Calculations on HfSn2NbS8 in C2/m with LAK yield a density of states within about 0.4 eV of the Fermi level of 0.277 states/eV per atom.
Calculations on Cu4Ag2Al9 in C2/m with optB86b-vdW yield a density of states within about 0.4 eV of the Fermi level of 0.323 states/eV per atom.
Calculations on La4AgZn2Al in C2/m (R-3m order) with r²SCAN yield a density of states within about 0.4 eV of the Fermi level of 0.859 states/eV per atom.
Calculations on Cu6SiO8 in Fm-3m (6 GPa) with optB88-vdW yield a density of states within about 0.4 eV of the Fermi level of 0.421 states/eV per atom.